Compound, Case, Functional, Remark, Result
W in place of one Ir atom in the top plane of the stepped Ir(211) surface, -, rev-vdW-DF2, -, W height above the topmost atoms of the clean surface -0.01 Å; W displacement from the ideal lattice site 0.05 Å; nearest W–Ir separation 2.59 Å; AIM atomic charge q_W 0.98 e; maximum displacement of the host atoms 0.07 Å
W in place of one Ni atom 3.8 Å below the Ni-terminated δ-Ni2Si(100) surface, axes b < a < c, rev-vdW-DF2, -, W height above the topmost atoms of the clean surface -3.43 Å; W displacement from the ideal lattice site 0.36 Å; nearest W–Si separation 2.43 Å; nearest W–Ni separation 2.59 Å; AIM atomic charge q_W 0.28 e; maximum displacement of the host atoms 0.47 Å
substitutional W at a top-layer Si site of Co/Si-terminated CoSi2(110), off-site relaxation of W, rev-vdW-DF2, -, W height above the topmost atoms of the clean surface 0.03 Å; W displacement from the ideal lattice site 2.33 Å; nearest W–Si separation 2.44 Å; nearest W–Co separation 2.61 Å; AIM atomic charge q_W 0.24 e; maximum displacement of the host atoms 0.30 Å
W_Si defect 1.6 Å beneath the Ni/Si-terminated (010) surface of NiSi, "crystal axes b, a, c in order of increasing length", rev-vdW-DF2, "a host atom moved far off its site; metastable, as a structure with a displaced host atom lies lower", W height above the topmost atoms of the clean surface -1.36 Å; W displacement from the ideal lattice site 0.65 Å; nearest W–Ni separation 2.38 Å; nearest W–Si separation 2.42 Å; AIM atomic charge q_W 0.39 e; maximum displacement of the host atoms 1.50 Å
Si-terminated NbSi2(10-12) surface with one Si atom at 4.1 Å depth replaced by W, -, rev-vdW-DF2, -, W height above the topmost atoms of the clean surface -3.96 Å; W displacement from the ideal lattice site 0.23 Å; nearest W–Si separation 2.61 Å; nearest W–Nb separation 2.62 Å; AIM atomic charge q_W -0.06 e; maximum displacement of the host atoms 0.21 Å
W in place of one Rh atom 4.0 Å below the Rh(110) surface, -, rev-vdW-DF2, -, W height above the topmost atoms of the clean surface -3.92 Å; W displacement from the ideal lattice site 0.03 Å; nearest W–Rh separation 2.65 Å; AIM atomic charge q_W 1.09 e; maximum displacement of the host atoms 0.08 Å
W_Ta defect 1.2 Å beneath the Si-terminated (10-12) surface of TaSi2, -, rev-vdW-DF2, -, W height above the topmost atoms of the clean surface -1.33 Å; W displacement from the ideal lattice site 0.12 Å; nearest W–Si separation 2.51 Å; AIM atomic charge q_W 0.14 e; maximum displacement of the host atoms 0.09 Å
W_Co defect 0.9 Å beneath the Co/Si-terminated (100) surface of CoSi, -, rev-vdW-DF2, -, W height above the topmost atoms of the clean surface -0.63 Å; W displacement from the ideal lattice site 0.27 Å; nearest W–Si separation 2.47 Å; nearest W–Co separation 2.68 Å; AIM atomic charge q_W 0.24 e; maximum displacement of the host atoms 0.39 Å
W_Al defect 4.1 Å beneath the Al/Co-terminated (110) surface of CoAl, -, rev-vdW-DF2, -, W height above the topmost atoms of the clean surface -4.08 Å; W displacement from the ideal lattice site 0.04 Å; nearest W–Co separation 2.43 Å; nearest W–Al separation 2.86 Å; AIM atomic charge q_W 0.30 e; maximum displacement of the host atoms 0.08 Å
W substituting for one Pt atom at a depth of 4.6 Å in Pt(111), -, rev-vdW-DF2, "run without spin, though it may be magnetic", W height above the topmost atoms of the clean surface -4.56 Å; W displacement from the ideal lattice site 0.02 Å; nearest W–Pt separation 2.72 Å; AIM atomic charge q_W 1.37 e; maximum displacement of the host atoms 0.06 Å
W substituting for one Ti atom at a depth of 4.5 Å in Ti(0001), -, rev-vdW-DF2, "magnetic, but relaxed without spin", W height above the topmost atoms of the clean surface -4.49 Å; W displacement from the ideal lattice site 0.04 Å; nearest W–Ti separation 2.85 Å; AIM atomic charge q_W -2.30 e; maximum displacement of the host atoms 0.06 Å
W in place of one Ta atom in the top plane of the Ta(110) surface, -, rev-vdW-DF2, -, W height above the topmost atoms of the clean surface -0.10 Å; W displacement from the ideal lattice site 0.10 Å; nearest W–Ta separation 2.69 Å; AIM atomic charge q_W -0.71 e; maximum displacement of the host atoms 0.06 Å
W in place of one Al atom in the top plane of the Al-terminated Al3Ti(110) surface, -, rev-vdW-DF2, -, W height above the topmost atoms of the clean surface -0.11 Å; W displacement from the ideal lattice site 0.11 Å; nearest W–Al separation 2.57 Å; nearest W–Ti separation 2.67 Å; AIM atomic charge q_W -1.92 e; maximum displacement of the host atoms 0.12 Å
W substituting for one Ru atom at a depth of 4.2 Å in Ru(0001), -, rev-vdW-DF2, -, W height above the topmost atoms of the clean surface -4.18 Å; W displacement from the ideal lattice site 0.01 Å; nearest W–Ru separation 2.66 Å; AIM atomic charge q_W 0.80 e; maximum displacement of the host atoms 0.03 Å
W substituting for one Cu atom at a depth of 5.4 Å in Cu(100), -, rev-vdW-DF2, -, W height above the topmost atoms of the clean surface -5.31 Å; W displacement from the ideal lattice site 0.04 Å; nearest W–Cu separation 2.57 Å; AIM atomic charge q_W 0.50 e; maximum displacement of the host atoms 0.12 Å
W in place of one N atom 0.8 Å below the N-terminated ε-TaN(10-11) surface, off-site relaxation of W, rev-vdW-DF2, -, W height above the topmost atoms of the clean surface 0.36 Å; W displacement from the ideal lattice site 1.29 Å; nearest W–N separation 2.13 Å; nearest W–Ta separation 2.55 Å; AIM atomic charge q_W -0.33 e; maximum displacement of the host atoms 0.21 Å
W in place of one Ti atom 0.2 Å below the TiN(100) surface, -, rev-vdW-DF2, -, W height above the topmost atoms of the clean surface -0.23 Å; W displacement from the ideal lattice site 0.06 Å; nearest W–N separation 1.98 Å; AIM atomic charge q_W 1.64 e; maximum displacement of the host atoms 0.07 Å
one substitutional tungsten atom on the molybdenum sublattice 1.2 Å below the hexagonal MoSi2(10-11) surface terminated by silicon, -, rev-vdW-DF2, -, W height above the topmost atoms of the clean surface -1.20 Å; W displacement from the ideal lattice site 0.00 Å; nearest W–Si separation 2.49 Å; AIM atomic charge q_W 0.13 e; maximum displacement of the host atoms 0.02 Å
W in place of one Ti atom 4.7 Å below the Si-terminated C54-TiSi2(111) surface, axes a < b < c, rev-vdW-DF2, the clean surface is partly reconstructed, W height above the topmost atoms of the clean surface -4.71 Å; W displacement from the ideal lattice site 0.02 Å; nearest W–Si separation 2.55 Å; AIM atomic charge q_W 0.08 e; maximum displacement of the host atoms 0.05 Å
W_Ni defect 0.2 Å beneath the Al/Ni-terminated (110) surface of NiAl, -, rev-vdW-DF2, -, W height above the topmost atoms of the clean surface 0.02 Å; W displacement from the ideal lattice site 0.22 Å; nearest W–Al separation 2.59 Å; nearest W–Ni separation 2.86 Å; AIM atomic charge q_W -1.89 e; maximum displacement of the host atoms 0.13 Å
substitutional W at a top-layer Al site of the Al-terminated θ-CuAl2(001) surface, -, rev-vdW-DF2, -, W height above the topmost atoms of the clean surface -0.19 Å; W displacement from the ideal lattice site 0.29 Å; nearest W–Al separation 2.64 Å; nearest W–Cu separation 2.84 Å; AIM atomic charge q_W -2.05 e; maximum displacement of the host atoms 1.10 Å
Al-terminated RuAl(100) surface with one Al atom at 5.8 Å depth replaced by W, -, rev-vdW-DF2, -, W height above the topmost atoms of the clean surface -5.77 Å; W displacement from the ideal lattice site 0.02 Å; nearest W–Ru separation 2.60 Å; nearest W–Al separation 3.00 Å; AIM atomic charge q_W 0.81 e; maximum displacement of the host atoms 0.06 Å
stepped Mo(321) with one top-plane Mo atom replaced by W, -, rev-vdW-DF2, -, W height above the topmost atoms of the clean surface -0.01 Å; W displacement from the ideal lattice site 0.01 Å; nearest W–Mo separation 2.52 Å; AIM atomic charge q_W -0.22 e; maximum displacement of the host atoms 0.03 Å